Calculated properties

Crystal	Space group	Method	Mean Bader basin volume (Mg) [Å³]	Mean Bader basin volume (Ag) [Å³]	Mean Bader basin volume (Zn) [Å³]
orthorhombic AgMgZn	Immm, no. 71	r²SCAN	6.4	25.6	19.7